an N vacancy in a stack of amorphous SiO2 between TaN(001) electrodes with 4.0 more O per nm² (in the electrode's outer plane at interface 1, at a site bonded to 5 Ta, 8.0×10¹³ per cm²) was studied in r²SCAN (remark: one site in one model), where its d_min(Ta–Ta) across the vacancy equals 2.87 angstrom.